Computed values

1. monoclinic Sc4Ga5Si3 (#8): r²SCAN mean distance from Si to its 8 nearest neighbours 2.814 Å, mean distance from Ga to its 8 nearest neighbours 2.810 Å